DFT results

A Zn atom (bonded to 4 O at 1.92 to 2.09 Å) in low-density amorphous structure of InGaZnO4 at 5.24 grams per cubic centimetre (defect-free, quenched sample 4) was studied in LAK on r²SCAN geometries (remark: such values missed their lab check; a learned potential made the glass), where its quadrupole coupling C_Q of ⁶⁷Zn equals 19.3 MHz.